The reaction OH* + APTES → C9H22NO3Si* + H2O (APTES = (3-aminopropyl)triethoxysilane) on amorphous Al2O3 with 7.2 OH per nm² (1.11 nm² cell) was studied in HSE06-D3(BJ)//r2SCAN+rVV10 (remark: r2SCAN+rVV10 missed its lab check on barriers; a lower path may exist; crowded by its periodic images; one patch of a glass that a learned potential made; the slab has a lower form), where its activation energy Ea referenced to the adsorbed state equals 1.63 eV and its transition-state energy referenced to the reactants at infinite separation equals -0.72 eV.
Within LAK, O_i in the Mo(110)-electrode/amorphous Al2O3/Mo(110)-electrode stack with 6.2 nm⁻² of excess O (distance to the outermost electrode plane 1.1 Å, interface 2, sheet density 8.9×10¹³ cm⁻²) (remark: one site in one model; not checked against measurements) is found to have a defect formation energy, EF set by the metal electrode, μ from the total energy of the O2 molecule of -4.06 eV.